DFT results

- Cd4Zn3Se7 [Imm2]: PET-OMAD-S+D3(BJ) (machine-learned potential) Voigt–Reuss–Hill shear modulus 18.91 GPa, Young's modulus (Voigt–Reuss–Hill average) 51.29 GPa, Hill-averaged Poisson ratio 0.356, v_L (polycrystal) 3.837 km s⁻¹, shear sound speed (polycrystalline) 1.812 km s⁻¹, Debye temperature derived from elastic moduli 208.5 K
- hexagonal FeNi9 [P-6m2]: PET-OMat-S (machine-learned potential) Voigt–Reuss–Hill shear modulus 78.30 GPa, Young's modulus (Voigt–Reuss–Hill average) 204.9 GPa, single-crystal elastic constant C11 303.1 GPa, single-crystal elastic constant C12 136.5 GPa, single-crystal elastic constant C13 97.79 GPa, single-crystal elastic constant C33 334.2 GPa
- tetragonal ZrSiTe [P4/nmm]: PET-MAD-S 1.6 (machine-learned potential) (remark: doubtful: it relaxed to a cell whose proportions differ from the given one's by over 8%) Voigt–Reuss–Hill shear modulus 27.69 GPa, Young's modulus (Voigt–Reuss–Hill average) 64.82 GPa, single-crystal elastic constant C11 143.1 GPa, single-crystal elastic constant C12 36.50 GPa, single-crystal elastic constant C13 16.04 GPa, single-crystal elastic constant C33 16.68 GPa
- orthorhombic VMnB4 [Pmmm]: MACE-MPA-0 (machine-learned potential) Voigt–Reuss–Hill shear modulus 196.1 GPa, Young's modulus (Voigt–Reuss–Hill average) 466.8 GPa
- half-Heusler TiNiSi: DFT (r2SCAN) Voigt–Reuss–Hill shear modulus 105.0 GPa, Young's modulus (Voigt–Reuss–Hill average) 261.4 GPa, single-crystal elastic constant C11 295.1 GPa, single-crystal elastic constant C12 108.6 GPa, single-crystal elastic constant C44 113.6 GPa
- cubic Na3AsSe4 [I-43m], on the lattice of Na3PSe4: DFT-PBEsol Voigt–Reuss–Hill shear modulus 8.60 GPa, Young's modulus (Voigt–Reuss–Hill average) 23.24 GPa, single-crystal elastic constant C11 42.33 GPa, single-crystal elastic constant C12 17.82 GPa, single-crystal elastic constant C44 6.76 GPa
- rhombohedral CsCdCl3 [R3m], on the lattice of CsGeCl3: DFT-PBEsol Voigt–Reuss–Hill shear modulus 14.23 GPa, Young's modulus (Voigt–Reuss–Hill average) 36.67 GPa, single-crystal elastic constant C11 47.30 GPa, single-crystal elastic constant C12 18.97 GPa, single-crystal elastic constant C13 20.47 GPa
- rock-salt SnS [Fm-3m]: DFT (LDA) Voigt–Reuss–Hill shear modulus 37.35 GPa, Young's modulus (Voigt–Reuss–Hill average) 93.78 GPa, single-crystal elastic constant C11 163.6 GPa, single-crystal elastic constant C12 14.04 GPa, single-crystal elastic constant C44 22.54 GPa, Hill-averaged Poisson ratio 0.255; vs experiment: SnS (Pnma): shear modulus 14.5 GPa (ultrasonic pulse echo), Young's modulus 39.6 GPa (ultrasonic pulse echo), Poisson's ratio 0.37 (ultrasonic pulse echo)
- monoclinic Pd3NiGeSi3 [Pm]: SevenNet-l3i5 (machine-learned potential) Voigt–Reuss–Hill shear modulus 32.59 GPa, Young's modulus (Voigt–Reuss–Hill average) 91.33 GPa, Hill-averaged Poisson ratio 0.401, v_L (polycrystal) 5.116 km s⁻¹, shear sound speed (polycrystalline) 2.080 km s⁻¹, Debye temperature derived from elastic moduli 286.0 K
- monoclinic Fe7Co4Ni3 [Pm]: EAM (force field) Voigt–Reuss–Hill shear modulus 44.65 GPa, Young's modulus (Voigt–Reuss–Hill average) 121.1 GPa, Hill-averaged Poisson ratio 0.356, v_L (polycrystal) 4.888 km s⁻¹, shear sound speed (polycrystalline) 2.309 km s⁻¹, Debye temperature derived from elastic moduli 344.0 K
- trigonal CoMnTe2 [P-3m1]: PET-OMat-S (machine-learned potential) Voigt–Reuss–Hill shear modulus 29.49 GPa, Young's modulus (Voigt–Reuss–Hill average) 74.16 GPa, single-crystal elastic constant C11 88.77 GPa, single-crystal elastic constant C12 20.14 GPa, single-crystal elastic constant C13 40.97 GPa, single-crystal elastic constant C33 78.05 GPa
- rhombohedral Sn2BiTaO6 [R-3]: SevenNet-0 (machine-learned potential) Voigt–Reuss–Hill shear modulus 24.88 GPa, Young's modulus (Voigt–Reuss–Hill average) 67.15 GPa, single-crystal elastic constant C11 132.8 GPa, single-crystal elastic constant C12 104.1 GPa, single-crystal elastic constant C13 48.10 GPa, single-crystal elastic constant C33 72.95 GPa
- monoclinic Ga3Al2N2Sb3 [Cm]: PET-OMat-S (machine-learned potential) Voigt–Reuss–Hill shear modulus 28.89 GPa, Young's modulus (Voigt–Reuss–Hill average) 76.36 GPa, Hill-averaged Poisson ratio 0.321, v_L (polycrystal) 4.544 km s⁻¹, shear sound speed (polycrystalline) 2.332 km s⁻¹, Debye temperature derived from elastic moduli 284.1 K
- rhombohedral YSc2Al2N5 [R3m]: PET-MAD-S 1.6+D3(BJ) (machine-learned potential) Voigt–Reuss–Hill shear modulus 151.9 GPa, Young's modulus (Voigt–Reuss–Hill average) 366.6 GPa, single-crystal elastic constant C11 409.3 GPa, single-crystal elastic constant C12 130.8 GPa, single-crystal elastic constant C13 76.92 GPa, single-crystal elastic constant C33 485.6 GPa
- rhombohedral PbSnSe2 [R-3m]: PET-OMat-S (machine-learned potential) Voigt–Reuss–Hill shear modulus 23.01 GPa, Young's modulus (Voigt–Reuss–Hill average) 59.16 GPa, single-crystal elastic constant C11 74.90 GPa, single-crystal elastic constant C12 24.64 GPa, single-crystal elastic constant C13 37.74 GPa, single-crystal elastic constant C33 63.68 GPa
- cubic PbZrO3 [Pm-3m]: DFT-PBE Voigt–Reuss–Hill shear modulus 78.78 GPa, Young's modulus (Voigt–Reuss–Hill average) 202.5 GPa, single-crystal elastic constant C11 295.3 GPa, single-crystal elastic constant C12 87.76 GPa, single-crystal elastic constant C44 65.44 GPa; vs experiment: C11 180.3 GPa (cubic perovskite, single crystal, paraelectric phase, softened close to the antiferroelectric transition temperature, Brillouin light scattering), C44 71.3 GPa (cubic perovskite, single crystal, paraelectric phase, about 151 K above the antiferroelectric transition, Brillouin light scattering)
- Sc2GaAlN4 [P4/mmm]: DFT-PBEsol Voigt–Reuss–Hill shear modulus 159.0 GPa, Young's modulus (Voigt–Reuss–Hill average) 383.6 GPa, single-crystal elastic constant C11 461.3 GPa, single-crystal elastic constant C12 66.82 GPa, single-crystal elastic constant C13 131.7 GPa
- cubic ZnS: Stillinger-Weber (force field) Voigt–Reuss–Hill shear modulus 21.84 GPa, Young's modulus (Voigt–Reuss–Hill average) 59.98 GPa, single-crystal elastic constant C11 104.5 GPa, single-crystal elastic constant C12 66.16 GPa, single-crystal elastic constant C44 23.81 GPa, Hill-averaged Poisson ratio 0.373; vs experiment: shear modulus 31.5 GPa (sphalerite, 298 K, isotropic average), Young's modulus 74.5 GPa (zinc blende), C11 104.62 GPa (β, single crystal), C12 65.34 GPa (cubic, single crystal, 298 K), C44 46.2 GPa (cubic ZnS structure), Poisson's ratio 0.29 (sphalerite, CVD material)
- tetragonal ordered Si0.75Ge0.25 [P-4m2]: GFN1-xTB (tight binding) Voigt–Reuss–Hill shear modulus 42.60 GPa, Young's modulus (Voigt–Reuss–Hill average) 108.7 GPa, single-crystal elastic constant C11 144.3 GPa, single-crystal elastic constant C12 38.47 GPa, single-crystal elastic constant C13 60.19 GPa, single-crystal elastic constant C33 122.0 GPa
- trigonal CoCu4O5 [P3m1]: PET-OMat-S (machine-learned potential) Voigt–Reuss–Hill shear modulus 19.09 GPa, Young's modulus (Voigt–Reuss–Hill average) 54.62 GPa, single-crystal elastic constant C11 152.4 GPa, single-crystal elastic constant C12 119.4 GPa, single-crystal elastic constant C13 107.8 GPa, single-crystal elastic constant C33 214.7 GPa
- tetragonal Fe2Ni3Ag3 [P4mm]: EAM (force field) (remark: doubtful: it relaxed to a cell whose proportions differ from the given one's by over 8%) Voigt–Reuss–Hill shear modulus 39.85 GPa, Young's modulus (Voigt–Reuss–Hill average) 107.6 GPa, single-crystal elastic constant C11 163.9 GPa, single-crystal elastic constant C12 76.03 GPa, single-crystal elastic constant C13 114.2 GPa, single-crystal elastic constant C33 144.0 GPa
- rhombohedral ScGaAl2O6 [R3]: MACE-MPA-0 (machine-learned potential) Voigt–Reuss–Hill shear modulus 98.01 GPa, Young's modulus (Voigt–Reuss–Hill average) 252.4 GPa, single-crystal elastic constant C11 367.1 GPa, single-crystal elastic constant C12 158.6 GPa, single-crystal elastic constant C13 110.2 GPa, single-crystal elastic constant C33 306.3 GPa
- cubic MgTaO3 [Pm-3m]: MACE-MPA-0 (machine-learned potential) Voigt–Reuss–Hill shear modulus 49.92 GPa, Young's modulus (Voigt–Reuss–Hill average) 138.6 GPa, single-crystal elastic constant C11 408.3 GPa, single-crystal elastic constant C12 105.6 GPa, single-crystal elastic constant C44 18.34 GPa, Hill-averaged Poisson ratio 0.388
- cubic Nb2Cd3P4 [P-43m]: MACE-MPA-0 (machine-learned potential) Voigt–Reuss–Hill shear modulus 23.37 GPa, Young's modulus (Voigt–Reuss–Hill average) 64.06 GPa, single-crystal elastic constant C11 121.3 GPa, single-crystal elastic constant C12 63.31 GPa, single-crystal elastic constant C44 20.23 GPa, Hill-averaged Poisson ratio 0.371
- cubic CaGa5 [F-43m]: MACE-MPA-0 (machine-learned potential) Voigt–Reuss–Hill shear modulus 7.48 GPa, Young's modulus (Voigt–Reuss–Hill average) 21.14 GPa, single-crystal elastic constant C11 57.81 GPa, single-crystal elastic constant C12 32.14 GPa, single-crystal elastic constant C44 5.12 GPa, Hill-averaged Poisson ratio 0.413
- trigonal In2GaAsSb2 [P3m1]: r²SCAN+D4 (remark: doubtful) Voigt–Reuss–Hill shear modulus 25.22 GPa, Young's modulus (Voigt–Reuss–Hill average) 65.10 GPa, single-crystal elastic constant C11 87.13 GPa, single-crystal elastic constant C12 38.76 GPa, single-crystal elastic constant C13 28.22 GPa, single-crystal elastic constant C33 102.5 GPa
- Cs2GeI6 [Fm-3m], on the lattice of Cs2SnI6: MACE-MPA-0+D3(BJ) (machine-learned potential) Voigt–Reuss–Hill shear modulus 3.31 GPa, Young's modulus (Voigt–Reuss–Hill average) 8.94 GPa, single-crystal elastic constant C11 12.69 GPa, single-crystal elastic constant C12 8.49 GPa, single-crystal elastic constant C44 4.50 GPa, Hill-averaged Poisson ratio 0.349
- ReNiBi [F-43m]: MACE-MPA-0 (machine-learned potential) Voigt–Reuss–Hill shear modulus 13.97 GPa, Young's modulus (Voigt–Reuss–Hill average) 40.39 GPa, single-crystal elastic constant C11 158.2 GPa, single-crystal elastic constant C12 106.2 GPa, single-crystal elastic constant C44 8.97 GPa, Hill-averaged Poisson ratio 0.446
- hexagonal-diamond Ge [P63/mmc]: DFT-PBE Voigt–Reuss–Hill shear modulus 43.64 GPa, Young's modulus (Voigt–Reuss–Hill average) 105.2 GPa, single-crystal elastic constant C11 123.0 GPa, single-crystal elastic constant C12 32.55 GPa, single-crystal elastic constant C13 20.60 GPa, single-crystal elastic constant C33 143.4 GPa; vs experiment: Ge (Fd-3m): shear modulus 54.6 GPa, Young's modulus 133 GPa (single crystal, 298 K, whisker, along its axis)
- GeSi2C2Sn [Imm2]: PET-OMat-S (machine-learned potential) Voigt–Reuss–Hill shear modulus 62.20 GPa, Young's modulus (Voigt–Reuss–Hill average) 152.6 GPa, Hill-averaged Poisson ratio 0.226, v_L (polycrystal) 6.000 km s⁻¹, shear sound speed (polycrystalline) 3.569 km s⁻¹, Debye temperature derived from elastic moduli 472.9 K
- orthorhombic MoNiSiGe [Pmm2]: PET-OMat-S (machine-learned potential) Voigt–Reuss–Hill shear modulus 51.46 GPa, Young's modulus (Voigt–Reuss–Hill average) 140.0 GPa, Hill-averaged Poisson ratio 0.360, v_L (polycrystal) 5.486 km s⁻¹, shear sound speed (polycrystalline) 2.564 km s⁻¹, Debye temperature derived from elastic moduli 360.5 K
- monoclinic MnFe2 [C2/m]: PET-OMat-S (machine-learned potential) Voigt–Reuss–Hill shear modulus 67.01 GPa, Young's modulus (Voigt–Reuss–Hill average) 174.0 GPa, Hill-averaged Poisson ratio 0.298, v_L (polycrystal) 5.318 km s⁻¹, shear sound speed (polycrystalline) 2.851 km s⁻¹, Debye temperature derived from elastic moduli 423.8 K